Simulation summary

Crystal & System & Method & Remark & Result \\
\hline
otherwise H-covered Si(110) & band of the bend of SiH bonded to Ge and two Si (2 modes per cell) at the reacting site before the step Cl* + H* → HCl(g) (at two bonded surface atoms (Si-Cl and Ge-H)), 1.3 nm² cell & DFT (PBEsol) & not checked against measurements; rough, from few k-points & absolute IR intensity A per cell (E ∥ surface, both directions summed) 630 km/mol \\
low-cristobalite SiO$_{2}$(101) (single-silanol coverage: 4.9 nm⁻²) & band of the bend of OH bonded to Hf and Si (one mode per cell) at the reacting site after the step O-H* + HfBr4 → O-HfBr3* + HBr, simulation cell of 1.6 nm² & rev-vdW-DF2 & not checked against measurements; the product may have lower forms & out-of-plane IR intensity per cell 110 km/mol \\